YAgSe2 in P212121, (001) surface, 13.6 Å film; DFT-HSE06; average nearest-neighbor distance: 2.657 Å; geometric slab thickness excluding atomic radii: 13.36 Å; separation of the closest pair of atoms: 2.522 Å
Ba3Zn3Ga in P-1; DFT-r2SCAN; density of states within about 0.4 eV of the Fermi energy: 0.789 states/eV per atom
InCrS3, Cl substituting for S (next to 1 Cr and 2 In) in a sheet, 1 in 12; DFT-PBEsol (remark: doubtful); ionization potential (IP): 5.1 eV
PdNiSb in F-43m, Ge substituting for Sb, 1 in 8; DFT-HSE06 (remark: doubtful: it includes the strain energy of another functional's geometry); substitutional energy: 0.6 eV
RbKAgP (rubidium potassium silver phosphide) in P2₁/m, No. 11, neutral vacancy on the P sublattice (V_P), 32-atom cell; DFT (LDA) (remark: doubtful); total spin moment per cell: 0.001 μ_B; largest on-site spin moment: 0.000 μ_B
Ni₃Si (nickel silicide) in I4/mmm, No. 139, (100) slab, 3.5 Å film; HSE03; density of states within about 0.2 eV of the Fermi energy: 0.531 states/eV per atom
TaO2F in Ima2, W substituting for Ta, 1 in 8; DFT-PBEsol (remark: doubtful); substitutional energy: 3.2 eV
S₇SeSn₃Zr in P1, No. 1, neutral vacancy on the S sublattice (V_S) (site 6 of 7), 24-atom cell, from the pure elements; r²SCAN+D3(BJ) (remark: doubtful: it includes the strain energy of another functional's geometry); energy of formation: 1.9 eV